Calculated properties

Formula & Case & Method & Remark & Energy of the parent bulk crystal relative to the bulk monoclinic (P21/c) phase [meV per cation] \\
\hline
freestanding HfO2 membrane with (101) faces and 2 cation layers, derived from the tetragonal P42/nmc polymorph & indexed on a 3.6 × 3.6 × 5.2 Å cell, in-plane lattice relaxed, with areas as cut, bare & LDA on r2SCAN+rVV10 geometries & not checked against measurements & 114.6 \\
slab model of the orthorhombic Pbcn Hf0.5Zr0.5O2 (100) surface (free-standing, 2 cation layers) & indexed on a 4.9 × 5.7 × 5.2 Å cell, Hf and Zr in alternate planes, bare & PBEsol on r2SCAN+rVV10 geometries & not checked against measurements & 146.2 \\
freestanding ZrO2 membrane with (011) faces and 8 cation layers, derived from the polar oIII polymorph (Pca2_1) & polar axis c, with 1 × (O²⁻ added on the positive face and O²⁻ taken off on the negative face) per 38 Å² cell & HSE06 on r2SCAN+rVV10 geometries & not checked against measurements & 62.7 \\